First-principles data

Task: estimate the TASK on r2SCAN geometries result for the F-43m CdTe host with antimony incorporated at 6.25% of the tellurium lattice positions (9.0×10²⁰ cm⁻³) (periodic array of neutral dopants, at the undoped r2SCAN+rVV10 lattice, no spin-orbit coupling) (remark: not checked against measurements).
Answer: εv − εF for the undoped host with a jellium background at matched hole concentration 0.198 eV

Task: estimate the r2SCAN with half a core hole result for an O atom (of a hydroxyl; neighbours In at 2.10 Å (which has 5 O), Zn at 2.14 Å (4 O), Zn at 2.23 Å (4 O); H at 0.975 Å; 0.97 Å from the defect) at interstitial H (charge +1; as a hydroxyl; nearest metals Zn at 2.3 Å, Zn at 2.6 Å, In at 2.7 Å, Ga at 2.7 Å and Zn at 2.7 Å) in non-crystalline InGaZnO4 formed by cooling at 270 kelvin per picosecond (remark: such values missed their lab check; a learned potential made the glass).
Answer: O K-edge onset energy relative to that of the same atom in the defect-free cell 1.70 eV and O K-edge XAS spectral centroid relative to that of the same atom in the absence of the defect 0.86 eV

Task: estimate the rev-vdW-DF2//r2SCAN+rVV10 result for the reaction Ta-N-H* + AlCl3 → Ta-N-AlCl2* + HCl (next cycle's ligand exchange; following N-H* + TaCl5 → N-TaCl4* + HCl and then N-TaCl4* + NH3 → N-TaCl3(NH2)* + HCl and then N-TaCl3(NH2)* + NH3 → N-TaCl2(NH2)2* + HCl and then N-TaCl2(NH2)2* + NH3 → N-TaCl(NH2)3* + HCl and then N-TaCl(NH2)3* + NH3 → N-Ta(NH2)4* + HCl; the grafted Ta is bonded to one NH of the surface) on β-phase Si3N4(0001) at coverages of 6.0 NH2 nm⁻² and 6.0 NH nm⁻² (1.50 nm² cell) (remark: not checked against measurements).
Answer: E_ads before reaction (negative = bound) -2.57 eV, E_rxn (non-interacting reactants to non-interacting products) -0.61 eV, final-state energy with the by-product desorbed, referenced to the isolated reactants (best site found) -1.15 eV, ΔE (separated reactants → adsorbed products, before desorption) -2.38 eV and energy of desorption of the volatile reaction product 1.77 eV

Q: What does RPBE//rev-vdW-DF2 give for the reaction Si3H8* → SiH3SiH2SiH2* + H* on Si-terminated tetragonal MoSi2(112) precovered with 4.0 N(CH3)2 per nm² (1.24 nm² cell)?
A: The transition-state energy relative to the separately adsorbed products is 1.39 eV and the TS energy vs. gas-phase reactant is 1.82 eV.

Task: estimate the HSE06 ΔSCF on r2SCAN+rVV10 geometries result for an N atom (bonded to 2 H and C, and to Si of the surface; donating an H bond to O) of intact adsorbed (3-aminopropyl)triethoxysilane on dried amorphous SiO2, with strained, exposed Si and 1.4 free OH per nm² (coverage 0.69 per nm²) (remark: not checked against measurements; one small patch, and a learned potential made the glass; the surface is metastable, as it has a lower form).
Answer: core-level N 1s binding-energy shift (relative to N bonded to 2 H and C in gaseous APTES) 2.46 eV

Q: What does rev-vdW-DF2 give for adsorbed CH3CH(CH3)CH3 → adsorbed CH3CH(CH2)CH3 + adsorbed H on θ-CuAl2(101) with Al/Cu termination (remark: this method missed its lab check)?
A: The intrinsic activation energy of the surface step, from the adsorbed reactant is 1.62 eV and the TS energy vs. gas-phase reactant is 1.28 eV.

Task: estimate the DD-PBE0 on HSE06 geometries result for Ni_Zr in monoclinic zirconia (charge +2, spin 1, about C1 symmetry, nucleus: O with 3 Zr at 2.03 to 2.21 Å, 2.79 Å from the atom with the most spin) (remark: a lower, rearranged state exists).
Answer: isotropic part of the ¹⁷O hyperfine tensor -4.00 MHz, ¹⁷O anisotropic hfi parameter (A∥ − a)/2 -3.77 MHz and Voronoi atomic spin population ρ 0.045 electrons

Q: What does B2GP-PLYP-D3(BJ)//ωB97X-D3(BJ) give for GeCl3(hfac)(g) → GeCl3(g) + hfac(g) (hfac: hexafluoroacetylacetonato) (remark: not checked against measurements)?
A: The BDE(0 K) is 3.19 eV.

Task: estimate the HSE06 result for interstitial O near the interface of amorphous HfO2 on amorphous In2O3 (1.1 Å into the amorphous In2O3 from interface 2, bonded to 2 In + 1 O at charge +2, bonded to 1 Hf + 3 In at charge -2) (remark: one site in one model).
Answer: total spin magnetisation in charge state -2 0.00 μ_B, minimum bond length at the O atom (O–Hf bond), charge state -2 2.027 Å and IAO charge of the O atom, charge state -2 -0.79 e

Task: estimate the r2SCAN result for N-on-O substitution close to the Al2O3/Al0.25Ga0.75N(0001) heterointerface (0.7 Å into the amorphous Al2O3 from interface 1, the Ga face, (0001), of Al0.25Ga0.75N against Al2O3, at a site bonded to 2 Al + 1 Ga) (remark: one site in one model; shallow levels aren't counted).
Answer: equilibrium charge state with EF = E_VBM of Al0.25Ga0.75N 2 e and charge state with the lowest formation energy for EF at the CBM of Al0.25Ga0.75N -1 e

Q: What does HISS give for (O2)_i in a-InGaO (In:Ga = 1:5) (at a site beside a void where it rests at charge 0 as a triplet O2 molecule, with O bonded to In at 2.55 Å, and O bonded to no metal, Fermi level at the conduction band minimum, against O2 gas) (remark: a learned potential made the glass; not checked against measurements, and a related check on crystals missed; without dispersion; one site in one model; includes a lasting rearrangement of the glass)?
A: The E_form, charge state 0 is 1.38 eV.

Task: estimate the r2SCAN+rVV10//rev-vdW-DF2 result for the reaction 32/5 Ti5Si3(s) + TiCpCl3(g) → 24/5 Ti5Si4(s) + 3/2 TiCl2(s) + 5/2 TiH2(s) + 5 TiC(s) (remark: this method missed its lab check, putting depositions too far uphill).
Answer: ΔE_elec of reaction -9.93 eV, thermodynamic driving force as ΔG of reaction at 200 °C, each gas at 1 bar -8.68 eV, thermodynamic driving force as ΔG of reaction at 300 °C, each gas at 1 bar -8.33 eV and thermodynamic driving force as ΔG of reaction at 400 °C, each gas at 1 bar -7.98 eV